compound, space group, method, result
Hf2CaO2N2, R-3m, HSE06, "maximum phonon frequency ω_max at Γ (HSE06, no NAC) 776 cm-1; HSE06 integrated intensity of the strongest infrared band 3639 km/mol per formula unit; volume-normalised total infrared band strength at the HSE06 level 75.01 km/mol per Å³; fraction of the total IR intensity in the strongest line (HSE06) 48 %; wavenumber of the most intense infrared band calculated with HSE06 569 cm-1"
delta-ZnCl2, -, HSE06+D3, "maximum phonon frequency ω_max at Γ (HSE06, no NAC) 316 cm-1; HSE06-calculated scattering efficiency S of the strongest Raman band above 50 cm⁻¹ 121.9 10⁻⁹ per cm and steradian; HSE06 area fraction of the strongest peak in the Raman spectrum 47 %; total Raman dS/dΩ (HSE06, non-LO modes with ω > 50 cm⁻¹) 257.7 10⁻⁹ per cm and steradian; position of the strongest Raman peak (HSE06) 230 cm-1"